At the DFT (LDA) level, TiSn3S7Se (Cm) (remark: doubtful: it includes the strain energy of another functional's geometry) shows a formation enthalpy of -0.66 eV atom⁻¹.